Computed values

Task: estimate the GGA-PBEsol result for cubic perovskite NbBaO₃.
Answer: E_form -3.0 eV/atom